First-principles data

With DFT (r2SCAN), we obtain for CuLa₃Si₂ (space group Pnma, no. 62) a net spin moment of 0.3 Bohr magnetons per atom.